Computed values

According to hybrid DFT (HSE06), a tetragonal MnFe₂Ni₃(100) slab (space group P4/nmm, tetragonal) (10.4 Å film) has a calculated band gap of 0.00 eV.
At the OFR2 level, tetragonal Sr₄CaCdAl₁₄ (space group I4̄2m, tetragonal) (remark: doubtful: it includes the strain energy of another functional's geometry) shows a formation energy of -0.23 eV/atom.